First-principles data

The reaction Mg(C5H5)2(g) → MgC5H5* + C5H5* (dissociative adsorption; MgC5H5 goes to the Ga atom and C5H5 to the N atom) at two top atoms that face each other across a trough (bare Ga and bare N) on clean GaN(11-20) surface (in-plane supercell area 1.14 nm²) was studied in r2SCAN+rVV10 (remark: crowded by its periodic images; the saddle covers only a later part of the step), where its d(Mg–Ga) at the TS (bond formed) equals 2.93 Å, its d(C–N) at the TS (bond formed) equals 1.91 Å, its TS bond length r(Mg–C), shortest of 5 bonds broken in the reaction equals 2.31 Å, its TS bond length r(Mg–C), longest of 5 bonds broken in the reaction equals 4.45 Å and its lower bound on the TS imaginary frequency equals 325 cm⁻¹.